[rev-vdW-DF2] Pt in Fm-3m, +3.6% shear strain between [110] and [001]: density of electronic states g(E) within roughly 0.2 eV on either side of the Fermi level = 1.802 states/eV per atom, mean Fermi velocity ⟨v_F⟩ = 4.163 10⁵ m/s, polarization-averaged intraband plasma energy = 8.625 eV, ρ_0λ averaged over transport directions = 3.675 10⁻¹⁶ Ω m², energy difference ΔE with respect to the unstrained lattice = 4.294 meV per atom, stress in shear = 2.651 GPa; vs experiment: unstrained Pt (Fm-3m): plasma energy 6.6 eV (300 K, infrared Drude fit)